Relaxed structures from a DFT study of the reaction SiH4* → SiH3* + H* on Ni-terminated δ-Ni2Si(100) (axes b < a < c) precovered with 2.9 PF3 per nm²

They can include metastable forms and reference structures, such as a clean host or a free molecule. Learned potentials proposed many of the starting structures, and made any amorphous part.

A slab (F9Ni48P3Si24), relaxed in rev-vdW-DF2 with the first 32 atoms held:
84
Lattice="10.2355 0 0 -0.551 10.2207 0 0 0 22.5" pbc="T T F"
Ni 0.311 1.679 6
Ni 7.85 4.234 6
Ni 5.154 6.789 6
Ni 2.457 9.344 6
Ni 4.737 0.949 6.646
Ni 2.041 3.504 6.646
Ni 9.58 6.059 6.646
Ni 6.883 8.614 6.646
Si 9.008 0.055 6.872
Si 6.311 2.61 6.872
Si 3.615 5.165 6.872
Si 0.918 7.72 6.872
Si 2.542 1.332 7.232
Si -0.155 3.887 7.232
Si 7.384 6.443 7.232
Si 4.687 8.998 7.232
Ni 8.507 2.226 7.459
Ni 5.81 4.782 7.459
Ni 3.114 7.337 7.459
Ni 0.417 9.892 7.459
Ni 6.777 0.401 8.104
Ni 4.081 2.956 8.104
Ni 1.384 5.511 8.104
Ni 8.923 8.067 8.104
Ni 0.762 2.154 8.508
Ni 8.3 4.709 8.508
Ni 5.604 7.264 8.508
Ni 2.907 9.819 8.508
Ni 9.268 0.329 9.154
Ni 6.571 2.884 9.154
Ni 3.874 5.439 9.154
Ni 1.178 7.994 9.154
Si 4.995 1.218 9.303
Si 2.3 3.779 9.32
Si 9.84 6.332 9.32
Si 7.138 8.886 9.303
Si 8.736 2.468 9.782
Si 6.031 5.014 9.795
Si 3.332 7.567 9.795
Si 0.637 10.124 9.795
Ni 2.773 1.578 9.906
Ni 0.078 4.133 9.921
Ni 7.617 6.687 9.906
Ni 4.918 9.241 9.903
Ni 7.199 0.846 10.531
Ni 4.496 3.377 10.574
Ni 1.787 5.936 10.571
Ni 9.32 8.504 10.574
Ni 0.347 1.718 11.055
Ni 7.888 4.272 11.055
Ni 5.184 6.824 11.051
Ni 2.49 9.376 11.051
Ni 4.718 0.92 11.517
Ni 2.03 3.485 11.542
Ni 9.562 6.047 11.542
Ni 6.855 8.593 11.517
Si 2.529 1.317 12.219
Ni 8.486 2.204 12.241
Si 6.251 2.542 12.184
Si -0.16 3.881 12.24
Ni 5.79 4.761 12.245
Si 3.553 5.086 12.213
Si 7.369 6.428 12.219
Ni 3.085 7.307 12.237
Si 0.843 7.654 12.213
Si 4.664 8.973 12.224
Ni 0.397 9.871 12.245
Si 8.392 10.211 12.184
Ni 6.738 0.359 12.86
Ni 4.064 2.897 12.959
Ni 1.362 5.488 12.969
Ni 8.865 8.047 12.959
P 4.226 2.513 14.993
P 1.474 5.606 15.04
P 8.472 8.187 14.994
F 4.866 1.125 15.41
F 7.052 8.751 15.411
F 2.868 5.356 15.743
F 1.148 6.984 15.744
F 2.934 2.428 15.897
F 5.103 3.434 15.922
F 8.457 6.893 15.896
F 9.345 9.113 15.922
F 0.592 4.674 15.956
